DFT results

[PBEsol] TiNi3Si2 (C2/m): DOS near EF (about ±0.4 eV) = 0.651 states/eV per atom
[GAM] Mo4ZrSTe9 (Cm): DOS near EF (about ±0.4 eV) = 0.400 states/eV per atom
[TM] NbNi3 (R-3m) (remark: doubtful: the average over energy may be far from the value at the Fermi level itself, and can even change the other way): DOS near EF (about ±0.4 eV) = 0.815 states/eV per atom
[r²SCAN-L] ordered IrAl0.5In0.5 (P-3m1): DOS near EF (about ±0.4 eV) = 0.404 states/eV per atom
[WC] Zn7CuO8 (P4/mmm): DOS near EF (about ±0.4 eV) = 0.129 states/eV per atom, spin polarisation near the Fermi level = -10.74 %, largest on-site spin moment = 0.281 μ_B
[rev-vdW-DF2] Zr2TiPtSe8 (P2/m), under 2 GPa: DOS near EF (about ±0.4 eV) = 0.284 states/eV per atom
[PBEsol] W3Cr3C2N4 (P3m1), fixed Nb3Cr3C2N4 cell: DOS near EF (about ±0.4 eV) = 0.666 states/eV per atom, spin polarisation near the Fermi level = 21.41 %, largest on-site spin moment = 2.441 μ_B
[vdW-DF2] Pb3Zn3S2Te4 (P4mm), fixed Pb3Cd3S2Te4 cell: DOS near EF (about ±0.4 eV) = 0.362 states/eV per atom